Calculated properties

Ga7P5Sb2 (R3m, No. 160) by SevenNet-0 (machine-learned potential) (remark: without LO-TO splitting) -> highest Γ-point phonon frequency 340 1/cm
LuAu2 (P6/mmm, No. 191), +3.6% strain along the [0001] axis, no transverse cell relaxation by r2SCAN (remark: without LO-TO splitting) -> highest Γ-point phonon frequency 152 1/cm
SrCdYTaO6 (F-43m) by PBEsol (remark: without LO-TO splitting) -> highest Γ-point phonon frequency 886 1/cm
C5H4N2O2 (P21/m), at 3 GPa by rVV10 (remark: without LO-TO splitting) -> highest Γ-point phonon frequency 3237 1/cm
NaCaLuH6 (P-6, No. 174) by PBEsol (remark: without LO-TO splitting) -> highest Γ-point phonon frequency 1218 1/cm
MoVSi (Pnma, No. 62) by PET-OMat-S (machine-learned potential) (remark: without LO-TO splitting) -> highest Γ-point phonon frequency 480 1/cm
lithium hydrogen selenide (LiHSe) (Pmc2_1, No. 26) by PBEsol (remark: without LO-TO splitting) -> highest Γ-point phonon frequency 2311 1/cm
Ba3Sb2Si2 (Immm, No. 71) by PET-OMat-S (machine-learned potential) (remark: without LO-TO splitting) -> highest Γ-point phonon frequency 321 1/cm
CuCd2AlTe4 (I-42m) by PBEsol (remark: without LO-TO splitting) -> highest Γ-point phonon frequency 296 1/cm
ZrSc2Pt3In3 (Amm2, No. 38) by PET-OMAD-S (machine-learned potential) (remark: without LO-TO splitting) -> highest Γ-point phonon frequency 220 1/cm
Pd2CuSn (P4/mmm, No. 123) by HSE06 (remark: without LO-TO splitting) -> highest Γ-point phonon frequency 198 1/cm
Sr4Ir4Ga2PbGe (I4mm, No. 107) by PET-OMAD-S (machine-learned potential) (remark: without LO-TO splitting) -> highest Γ-point phonon frequency 218 1/cm
Bi4P3Se (Pm) by HSE06 (remark: doubtful: it relaxed to a cell whose proportions differ from the given one's by over 8%; without LO-TO splitting) -> highest Γ-point phonon frequency 278 1/cm
Sr6N2BiP (Fm-3m) by PBEsol (remark: without LO-TO splitting) -> highest Γ-point phonon frequency 407 1/cm
K2PbBr4 (C2/m, No. 12) by PET-MAD-S 1.6 (machine-learned potential) (remark: without LO-TO splitting) -> highest Γ-point phonon frequency 141 1/cm
Mn4Ga2GeC (P-3m1, No. 164) by SevenNet-l3i5 (machine-learned potential) (remark: without LO-TO splitting) -> highest Γ-point phonon frequency 539 1/cm